Calculated properties

Within rev-vdW-DF2, the PF₂O/Rh(211) adsorption system is found to have a shortest bond from adsorbate O to surface Rh of 2.19 Å, a shortest bond from adsorbate P to surface Rh of 2.24 Å, a O-P bond length within the adsorbate of 1.59 Å and a P-F bond length within the adsorbate of 1.59 Å.